Simulation summary

Bi2OS2 in No. 36 by DFT (r2SCAN) => electron effective mass along [100] 0.26 m0, electron m* (∥ b) 0.82 m0, electron effective mass along c 1.2 m0
LiMnVF6 in P321 by r2SCAN+U => electron effective mass along c 22 m0
C9H20N2O4 in No. 4 by r2SCAN+rVV10 => electron effective mass along c 1.8 m0, electron m* (∥ b) 4.4 m0, effective electron mass along a* 36 m0
C14H13BrO4 in No. 2 by r2SCAN+rVV10 => electron effective mass at 13° from the normal to the ac plane 4.4 m0, effective mass of electrons at an angle of 13° to the crystallographic a axis 10 m0, electron effective mass me* at 5° from the (001) normal 36 m0
PtVS4 in P1 by r2SCAN+rVV10 => effective mass of electrons at an angle of 6° to the crystallographic a axis 0.47 m0, electron effective mass at 8° from the b axis 6.5 m0, electron effective mass me* at 8° from the (001) normal 13 m0
Cs3TaS4 in No. 62 by r2SCAN+rVV10 => electron effective mass along [100] 1.7 m0, electron effective mass along c 2.3 m0, electron m* (∥ b) 3.2 m0
Ba4P2Se in No. 141 by r2SCAN+rVV10 => mn* parallel to the (001) plane 0.39 m0, electron effective mass along c 0.52 m0
RbNa2Au3As2 in No. 166 by r2SCAN+rVV10 => mn* parallel to the (001) plane 0.16 m0, electron effective mass along c 0.66 m0
AuPS2 in No. 8 by r2SCAN+rVV10 => electron m* (∥ b) 0.22 m0, electron mass 26° off the [10−1] direction 0.38 m0, electron mass 24° off the [101] direction 3.1 m0
CsCuO2 in No. 63 by DFT (r2SCAN) => electron effective mass along c 0.82 m0, electron effective mass along [100] 9.1 m0, electron m* (∥ b) 46 m0
SrH2 in P63/mmc by DFT (r2SCAN) => mn* parallel to the (001) plane 0.50 m0, electron effective mass along c 0.38 m0
ordered Cs0.5Rb0.5SrBi in No. 99 by r2SCAN+rVV10 => mn* parallel to the (001) plane 0.19 m0, electron effective mass along c 0.24 m0
LuYO3 in C2 by DFT (r2SCAN) => electron m* (∥ b) 0.52 m0, conduction-band effective mass normal to that direction 0.51 m0
ordered Ta0.5Nb0.5CoSn in No. 6 by DFT (r2SCAN) => electron effective mass along [100] 1.4 m0, electron m* (∥ b) 1.4 m0, effective electron mass along c* 1.4 m0
Fr2LiCoF6 in No. 12 by r2SCAN+U => electron m* (∥ b) 39 m0
Ce3N4 in R-3m by DFT (r2SCAN) => mn* parallel to the (001) plane 17 m0, electron effective mass along c 50 m0